HfSnO4 (Pnc2) by HSE06 hybrid DFT → net magnetization 0.00 μB per atom
hafnium copper silicide Hf₄CuSi₂ (Cmmm) by r2SCAN meta-GGA → net magnetization 0.00 μB per atom
La₂MnGeO₆ (Pn3̄) by r2SCAN+U → net magnetization 0.00 μB per atom
lithium silver vanadium oxide LiAg₂VO₄ (I4̄) by r2SCAN meta-GGA → net magnetization 0.00 μB per atom
Pt2TeI2 (I-4m2) by r2SCAN+D4 → net magnetization 0.00 μB per atom
Gd₃Si₂H₄ (Cmmm) by r2SCAN meta-GGA → net magnetization 0.00 μB per atom
FeAl2CrO6 (R3) by r2SCAN+U → net magnetization 0.20 μB per atom
LuSnSbO₆ (P312) by r2SCAN meta-GGA → net magnetization 0.00 μB per atom